r2SCAN predicts that ZnAlInS$_2$Te$_2$ (space group No. 5) has a ⟨d⟩ from the Zn site to its 2 NNs of 2.376 Å.